Simulation summary

Within r²SCAN+SOC, the YRhBi2(100) surface (P4/nmm, No. 129) (t_film = 11.3 Å) (remark: doubtful) is found to have a mean density of states in a window of roughly ±0.2 eV centred on E_F of 0.629 states/eV per atom.
Bi_Y (site 2 of 2) in Y2ZnO4 (C2/m, No. 12) (1/8 substitution) was studied in HSE06 hybrid DFT, where its cell length a equals 13.39 Å, its b-axis lattice constant equals 3.549 Å, its lattice parameter c equals 9.800 Å, its average distance from the impurity site to the 7 nearest atoms equals 2.428 Å and its change in cell volume per atom equals 1.574 %.
Within GGA-PBEsol, a thin film exposing the (100) face of LaAu2ZnAl (thickness ≈ 8 Å, Si substituted for the outermost Al) is found to have a work function of 3.69 eV.
Within r2SCAN meta-GGA, the (110) surface of Li2CdGe (Fm-3m) (9.0 Å film) is found to have a surface energy σ of 0.49 J/m2.
the Ca5Ag(110) surface (P4/mmm, No. 123) (t_film = 8.0 Å) was studied in DFT-LDA, where its mean density of states in a window of roughly ±0.2 eV centred on E_F equals 0.949 states/eV per atom.
Ti4GaN2 (Cmcm, No. 63) was studied in optB88-vdW, where its mean density of states in a window of roughly ±0.4 eV centred on E_F equals 0.480 states/eV per atom.
Within vdW-DF3-opt1, the HfPd2Cu(100) surface (I4/mmm, No. 139) (t_film = 9.8 Å) is found to have a mean density of states in a window of roughly ±0.2 eV centred on E_F of 0.713 states/eV per atom.
Within r2SCAN meta-GGA, W substituting for Mo (site 2 of 3) in Hf3Nb2Mo3C4 (P3m1) (1 in 12) is found to have a mean density of states in a window of roughly ±0.4 eV centred on E_F of 0.656 states/eV per atom.
the IrNi(001) surface (I41/amd, No. 141) (t_film = 9.3 Å) was studied in MS-B86bl, where its mean density of states in a window of roughly ±0.2 eV centred on E_F equals 1.406 states/eV per atom.
Ba2PbSrO4 (Cmmm) was studied in r²SCAN+rVV10 (remark: doubtful: the cell and its end members may not have kept one structure), where its mixing energy relative to Ba3SrO4 and Pb3SrO4 in the Cmmm structure equals 3.698 meV atom⁻¹.
Within WC, Zr4PdAu (P4/mmm, No. 123) is found to have a mean density of states in a window of roughly ±0.4 eV centred on E_F of 0.675 states/eV per atom.
Within r2SCAN meta-GGA, ordered Ba0.8Sr0.2Te (Fmmm, No. 69) is found to have a cell length a of 7.002 Å, a b-axis lattice constant of 7.007 Å and a lattice parameter c of 34.95 Å.
the Mg4CuIn(100) surface (C2/c, No. 15) (t_film = 7.6 Å) was studied in GGA-PBEsol, where its work function equals 3.55 eV.
In_Sn in Cu10Sn3 (P63/m, No. 176) (1/6 substitution) was studied in HSE06 hybrid DFT (remark: doubtful), where its mean density of states in a window of roughly ±0.4 eV centred on E_F equals 0.173 states/eV per atom.
Within GGA-PBEsol, the PbFCl-type HoSF(100) surface (t_film = 3.7 Å) is found to have an EA of 5.81 eV.
Within r2SCAN meta-GGA, Ge6Si3C (I-4m2, No. 119) is found to have a cell length a of 3.807 Å and a lattice parameter c of 27.05 Å.
Within HSE06 hybrid DFT, Bi_S in Rb2Pt3S4 (Fmmm, No. 69) (1/16 substitution) is found to have a calculated maximum bandgap in the neighbourhood of the Fermi energy of 1.359 eV, a calculated energy of the lowest unoccupied state relative to the highest occupied state of 0.728 eV, a M_tot per cell of 1 μ_B and a maximum local spin moment of 0.137 μ_B.
Within r2SCAN meta-GGA, the Mg3Ir2RhIn3(10-10) surface (P-62m, No. 189) (t_film = 6.6 Å) is found to have a work function of 4.17 eV.
In2Al4P3As3 (P3m1, No. 156) was studied in DD-r²SCANH, where its calculated maximum bandgap in the neighbourhood of the Fermi energy equals 1.874 eV and its calculated energy of the lowest unoccupied state relative to the highest occupied state equals 1.874 eV.
GaAlBSb3 (Cm, No. 8) was studied in GGA-PBEsol, where its formation energy from the elements equals 0.16 eV/atom.
Zn substituting for Al in Mg2Al2Se5 (P-3m1) (1 in 8) was studied in rev-vdW-DF2 (remark: doubtful: the moment doesn't fit the electron count, so bands are partly filled on this k-mesh), where its calculated maximum bandgap in the neighbourhood of the Fermi energy equals 1.356 eV and its calculated energy of the lowest unoccupied state relative to the highest occupied state equals 0.000 eV.
Within r2SCAN meta-GGA, the (100) surface of BaPb2F5I (P4/nmm) (9.0 Å film) (remark: doubtful: it includes the strain energy of another functional's geometry) is found to have a surface energy σ of 0.54 J/m2.
Within GGA-PBEsol, the CdZn2SeTe2(100) surface (I-4m2, No. 119) (t_film = 10.7 Å) is found to have a surface energy σ of 0.30 J/m2.
the Cs2LiIrBr6(11-20) surface (P-3m1, No. 164) (t_film = 7.4 Å) was studied in DFT-LDA, where its EA equals 3.52 eV.
Within HSEsol, the TiV3(001) surface (Cmcm, No. 63) (t_film = 8.4 Å) is found to have a work function of 4.68 eV.
the ScSbTe(100) surface (I4/mmm, No. 139) (t_film = 4.1 Å) was studied in GGA-PBEsol, where its ionization potential equals 4.92 eV.
the HfZr2NbN4(11-20) surface (R-3m, No. 166) (t_film = 6.4 Å) was studied in TM, where its work function equals 3.19 eV.
Within PBEsol+DMFT, the Ir4CoAl5(110) surface (P4/mmm, No. 123) (t_film = 4.2 Å) is found to have a largest local d moment surviving at long times in the paramagnet of 0.833 μ_B, a largest instantaneous d-shell moment m_inst of 1.514 μ_B and a quasiparticle mass enhancement factor m*/m_b of 1.765.
the Hf2RuRh(110) surface (P4/mmm, No. 123) (t_film = 9.1 Å) was studied in BLYP, where its mean density of states in a window of roughly ±0.2 eV centred on E_F equals 0.538 states/eV per atom.
Neutral H_i in TaTe2H (R3m, No. 160) (vs. pure elements, 28 atoms/cell) was studied in rVV10, where its defect formation enthalpy ΔH_f equals 1.81 eV.
The (11-20) surface of Ti2Ta2Ru3Cu (R3m) (8.7 Å film) was studied in HSE06 hybrid DFT, where its work function equals 4.60 eV.
Within SevenNet-l3i5 (machine-learned potential), BeZn3HgTe5 (P1) is found to have a Hill shear modulus of 18.96 GPa, an E_Hill of 49.81 GPa, an ω_max(Γ) of the simulation cell of 365.2 1/cm, a mixing energy relative to BeZn4Te5 and BeHg4Te5 in the I-4 structure of 4.268 meV atom⁻¹, a Poisson's ratio from the Hill-averaged bulk and shear moduli of 0.314 and a polycrystalline longitudinal sound velocity of 3.446 km/s.